Calculations on NH3/Cu(111) with rev-vdW-DF2 yield a nearest surface Cu distance from adsorbate N of 2.10 Å and a N–H bond length in the adsorbate of 1.02 Å. With LAK, we obtain for F on O's site in a stack of amorphous ZrO2 between TiN(001) electrodes with 5.2 more O per nm² (1.9 Å from the electrode's outer plane at interface 1, at a site bonded to 1 Ti + 2 Zr, 8.6×10¹³ per cm²) (remark: one site in one model; only its sign was checked against measurements) a shift in electron barrier height (positive if the EWF increases) of -0.14 eV. With rev-vdW-DF2, we obtain for an ordered monolayer of the phosphonic acid C6H7O3P (R-PO(OH)2 → RPO3H* + ½ H2, R = phenyl) on adsorbate-free Ru(0001) surface (3.17 molecules per square nanometre, with 1 in the computational cell) (remark: this kind of calculation missed its lab check) a monolayer thickness d between the uppermost atoms of the uncoated substrate and of the molecules, neglecting H of 7.3 Å. Calculations on the aqueous cleavage of the Si-N bond of Si(NHSiH3)2(OH)-NHSiH3 (a cluster model of silicon nitride) by NH3 (3 further explicit waters, etchant at 1 mol/L, associative path) with LC-ωPBE-D3(BJ)/SMD//B3LYP-D4 (remark: this method missed its lab check; ωB97M-V's Si-N barriers are far below those from measured etch rates) yield a Δ‡G at 25 °C (greatest increase from the reactants or any preceding local minimum) of 88.4 kJ/mol and a log10 of the pseudo-first-order Eyring rate constant per bond in s⁻¹ at 25 °C and 1 mol/L etchant of -2.7. Calculations on TiO2:Sc (rutile, 2 Sc_Ti + 1 V_O in 8 f.u.) (lowest arrangement found, (110) film clamped to the lattice of RuO2, space group Imm2, the ideal rutile cell's axes a ≤ b) with LDA (remark: not checked against measurements; for one orientation of the dopants; undoped rutile TiO2 comes out much too soft; includes local shifts around the defects) yield an avg. Ti polar shift ∥ a of 0.068 Å, a mean Ti polar displacement along the b axis of 0.068 Å, an average polar displacement of Ti along c of 0.000 Å and an ionic polarization P_ion (nominal charges) of 11.1 μC/cm2. With HSE, we obtain for Se on P's site in free-standing monolayer phosphorene (remark: such sites, shapes and spins missed their lab check) an overall spin moment when the charge is -1 of 0.0 μ_B, a d(Se–P) to the nearest neighbour at q = -1 of 2.28 Å and a Bader charge on Se (q = -1) of -0.26 e. With r2SCAN+rVV10, we obtain for the band of the bend of NH bonded to three Al (the higher in wavenumber of 2 such; one mode per cell) at the reacting site before the step N-H* + Hf(NEtMe)4 → N-Hf(NEtMe)3* + HNEtMe on saturated AlN(10-10) with one Al–NH2 bond per topmost Al and one N–H bond per topmost N (0.9 nm² surface cell) (remark: not checked against measurements) an IIR per cell (E ⊥ surface) of 0.1 km/mol. With GGA-PBEsol, we obtain for Ge-doped rutile TiO2 (1 Ge replacing Ti in 8 formula units) (fully strained epitaxial (110) film on RuO2, monoclinic Cm phase, ideal rutile axes, a ≤ b) (remark: not checked against measurements; for one orientation of the dopants) a unit cell parameter a of 4.485 Å, a unit-cell edge length b of 4.485 Å, a length of lattice vector c of 3.094 Å, a volume per formula unit of 31.12 Å³ and a largest absolute difference between a cell angle and 90° of 0.8 °. With PBE0-D3(BJ)//ωB97X-D3(BJ), we obtain for the gas-phase dissociative ionization e⁻ + Ni(MeCp)(allyl) → Ni(MeCp)⁺ + allyl + 2 e⁻ (remark: not checked against measurements; the double hybrid and the other functionals disagree; a ground state's spin is unsure) a thermodynamic threshold energy at 0 K of 9.51 eV. With rev-vdW-DF2, we obtain for the reaction CHNH* → CNH* + H* on Si-terminated Mo3Si(110) (remark: this method missed its lab check) an ETS − EIS, with the adsorbed reactant as initial state of 1.08 eV. Calculations on the gas-phase electron-impact dissociative ionization (InBr3)2 + e⁻ → InBr3⁺ + InBr3 + 2e⁻ with ωB97M-V//ωB97X-D3(BJ) (remark: not checked against measurements) yield a thermodynamic threshold energy at 0 K of 11.36 eV. With scalar-relativistic CCSD(T), we obtain for an isolated pair of neutral Mg and Nb atoms (lowest electronic state found, head-on collision, by centre-of-mass energy) (remark: not checked against measurements; less sure, as one determinant describes the pair poorly) a turning-point distance for a collision energy of 300 eV of 0.719 Å. With LAK on r2SCAN geometries, we obtain for an O atom (bonded to 1 In, 1 Ga and 2 Zn; 3.90 Å from the defect) at interstitial H (charge -1; as a hydroxyl; nearest metals In at 2.5 Å, In at 2.5 Å, In at 2.7 Å, Zn at 2.8 Å and Zn at 2.8 Å) in InGaZnO4 (amorphous, quench rate = 3 K/ps) (remark: such values missed their lab check; a learned potential made the glass; it may ionize in a larger cell; metals trap two of the electrons, and in HSE06 such forms are almost never as stable as charge +1; includes a lasting rearrangement of the glass) a ¹⁷O quadrupolar coupling constant C_Q of 3.06 MHz. Calculations on a surface O atom (bonded to H and 2 La, and to Hf of the adsorbate; level with the adsorbate-free surface's top heavy atom) beside the adsorbed product of the step O-H* + O-Hf(NEtMe)3* → (O)2Hf(NEtMe)2* + HNEtMe (earlier: Hf(NEtMe)4 binds at O-H and loses NEtMe as HNEtMe) on La2O3(0001) (hexagonal, hydroxylated, 10.0 OH/nm²) (surface coverage 0.83 nm⁻²) with PBEsol ΔSCF on r2SCAN+rVV10 geometries (remark: its lab check passed, but had no case like this; one of several forms of this termination; the surface is metastable, as it has a lower form; the substrate's O line converged slowly; the product may have lower forms; a little less sure, as it converged slowly) yield an O 1s relative binding energy (substrate line set to zero) of 2.56 eV. Calculations on CrB-type NbB (space group Cmcm) (r2SCAN structure, axes c < a < b) with HSE06 + Boltzmann transport with a constant mean free path (remark: not checked against measurements) yield a three-axis average of the transverse orbital MR at a field-mean free path product of 100 T nm of 1.3 %, a three-axis average of the transverse orbital MR at a field-mean free path product of 1000 T nm of 48 %, a three-axis-averaged longitudinal orbital magnetoresistance at Bλ = 100 T·nm of 0.89 % and a three-axis-averaged longitudinal orbital magnetoresistance at Bλ = 1000 T·nm of 28 %. Calculations on indium phosphide (space group F-43m) (uniaxial tension along [100] superimposed on a constant hydrostatic pressure of 8 GPa, other stress components relaxed, stress and strain relative to the hydrostatic state) with r²SCAN (remark: past the first instability in r2SCAN) yield a volume strain εV in tension at ε = 33.8% of 6.9 % and a volume strain εV in tension at ε = 35% of 6.1 %. With LDA on r2SCAN+rVV10 geometries, we obtain for an isolated slab with 6 metal-atom layers built from bulk P21/c ZrO2 in the (-111) orientation (Y-doped in the top cation layer, 2 Y on Zr sites and 1 oxygen vacancy per 44 Å², unpassivated) (remark: the same calculation in r2SCAN+rVV10 missed its lab check) an energy change on moving Y from the middle of the film to this layer (negative if favorable) of -0.992 eV per Y. With DD-RSH-CAM, we obtain for vanadium incorporated on the Ge sublattice in cristobalite-like germanium diselenide (space group I-42d) (remark: less sure for a partly filled d or f shell; a charge may not be stable; this method missed its lab check) a (-/2-) CTL above the VBM of 2.55 eV, a (-/2-) CTL below the CBM of 0.33 eV, a (2-/3-) CTL above the VBM of 2.76 eV and a (2-/3-) CTL below the CBM of 0.11 eV. Calculations on a Ga atom (bonded to 4 O; 3.58 Å from the defect) at an O vacancy (charge 0; the missing O was bonded to 3 In and 1 Ga; nearest metals In at 1.7 Å, In at 2.0 Å, Ga at 2.2 Å, In at 2.7 Å and Ga at 3.3 Å) in amorphous indium-gallium oxide (2:1 In:Ga) with r²SCAN (remark: not checked against measurements; a learned potential made the glass; includes a lasting rearrangement of the glass; with the core hole its sign may differ) yield an initial-state Ga 1s core-level binding energy shift relative to the Ga average in the defect-free film of 0.58 eV and a defect-induced initial-state shift in the Ga 1s binding energy of the same atom of 0.49 eV. Calculations on gas-phase ligand exchange between RhCl3 and BH3 to form RhHCl2 and BH2Cl with ωB97X-D3(BJ) (remark: a ground state's spin is unsure) yield a transition-state entropy at 298 K and 1 bar (relative to the separated reactants, triplet path) of -134.1 J/(mol K) and a zero-point contribution to the transition-state enthalpy (relative to the separated reactants, triplet path) of 9.1 kJ/mol. With r²SCAN, we obtain for the diplatinum silicide(100) surface (space group I4/mmm) (bulk cleaved between layers separated by 1.97 Å, 15.8 Å slab with Pt and Si in each outermost layer, after relaxation in the 1×1 cell, Pt lying 0.12 Å inward of the outermost atom) an outward displacement from the ideal bulk position of -0.05 Å, an in-plane shift Δr∥ from the bulk lattice site of 0.12 Å, a Bader charge of -0.80 e and a minimum Pt-Si distance of 2.404 Å. Calculations on ZrO2 (Pca2₁) doped with Ce at 6.25% of the cation sublattice (σ = 0, single SQS configuration, Zr30Ce2O64) with GGA-PBEsol yield an average low-frequency dielectric constant at constant strain of 27.8, an εaa(0) at fixed strain, a being the long axis of 23.7, an ε22^S (static) of 30.0 and a κ along the polar axis c (static, fixed strain) of 29.6. With ωB97M-V//ωB97X-D3(BJ), we obtain for the gas-phase dissociative ionization e⁻ + SnCl2(OMe2) → SnCl(OMe2)⁺ + Cl + 2 e⁻ (remark: not checked against measurements) a thermodynamic threshold energy at 0 K of 10.17 eV. Calculations on interstitial Y (Y_i) in diamond cubic silicon (space group Fd-3m) (charge +1, spin 1, about C3v symmetry, nucleus: Si with 4 Si at 2.34 to 2.36 Å, 4.55 Å from the atom with the most spin, mean of 6 alike) with PBEsol on HSE06 geometries (remark: the ground state is unsure; the isotropic part lacks core polarization) yield an isotropic HFCC of ²⁹Si of -14.1 MHz and a ²⁹Si anisotropic hyperfine parameter b (with A∥ = a + 2b) of -0.07 MHz.